Calculated properties

monoclinic Ti₂Pt₃ (space group C2/m) was studied in PBEsol, where its elastic Debye temperature equals 323.6 K.